Computed values

We ran DFT (r2SCAN) on WPd6Cu (P4/mmm) and found that its volume-normalized absorption cross section of a small nanosphere in water (400–700 nm) is 8.8 μm²/μm³ and its volume-normalized absorption cross section of a small nanosphere in water (700–1350 nm) is 2.4 μm²/μm³.
When PtBi4 (I41/a) is calculated with r2SCAN+rVV10, the volume-normalized absorption cross section of a small nanosphere in water (400–700 nm) is 12 μm²/μm³ and the volume-normalized absorption cross section of a small nanosphere in water (700–1350 nm) is 3.7 μm²/μm³.
We ran DFT (r2SCAN) on MgNi5P (P4/mmm) and found that its volume-normalized absorption cross section of a small nanosphere in water (400–700 nm) is 17 μm²/μm³ and its volume-normalized absorption cross section of a small nanosphere in water (700–1350 nm) is 3.3 μm²/μm³.
When Ta4Ga2N (Pbam) is calculated with DFT (r2SCAN), the volume-normalized absorption cross section of a small nanosphere in water (400–700 nm) is 12 μm²/μm³ and the volume-normalized absorption cross section of a small nanosphere in water (700–1350 nm) is 4.8 μm²/μm³.
We ran DFT (r2SCAN) on Al4Li3Rh2 (P-3m1) and found that its volume-normalized absorption cross section of a small nanosphere in water (400–700 nm) is 33 μm²/μm³ and its volume-normalized absorption cross section of a small nanosphere in water (700–1350 nm) is 3.7 μm²/μm³.
When BiLa4NS2 (Cmcm) is calculated with r2SCAN+rVV10, the volume-normalized absorption cross section of a small nanosphere in water (400–700 nm) is 12 μm²/μm³ and the volume-normalized absorption cross section of a small nanosphere in water (700–1350 nm) is 12 μm²/μm³.
When ScTiAl6 (P-6m2) is calculated with DFT (r2SCAN), the volume-normalized absorption cross section of a small nanosphere in water (400–700 nm) is 10 μm²/μm³ and the volume-normalized absorption cross section of a small nanosphere in water (700–1350 nm) is 4.7 μm²/μm³.
We ran DFT (r2SCAN) on AsCaPRu2 (I4mm) and found that its volume-normalized absorption cross section of a small nanosphere in water (400–700 nm) is 16 μm²/μm³ and its volume-normalized absorption cross section of a small nanosphere in water (700–1350 nm) is 6.8 μm²/μm³.
We ran DFT (r2SCAN) on Au6HfNb (C2/m) and found that its volume-normalized absorption cross section of a small nanosphere in water (400–700 nm) is 15 μm²/μm³ and its volume-normalized absorption cross section of a small nanosphere in water (700–1350 nm) is 5.9 μm²/μm³.
When PtS4Se2Ta2 (C2/m) is calculated with r2SCAN+rVV10, the volume-normalized absorption cross section of a small nanosphere in water (400–700 nm) is 6.8 μm²/μm³ and the volume-normalized absorption cross section of a small nanosphere in water (700–1350 nm) is 5.5 μm²/μm³.
We ran DFT (r2SCAN) on Ca2TiIr3Ge4 (P-4m2) and found that its volume-normalized absorption cross section of a small nanosphere in water (400–700 nm) is 22 μm²/μm³ and its volume-normalized absorption cross section of a small nanosphere in water (700–1350 nm) is 5.7 μm²/μm³.
We ran DFT (r2SCAN) on Ni5CuSi3 (P63/mcm) and found that its volume-normalized absorption cross section of a small nanosphere in water (400–700 nm) is 20 μm²/μm³ and its volume-normalized absorption cross section of a small nanosphere in water (700–1350 nm) is 7.6 μm²/μm³.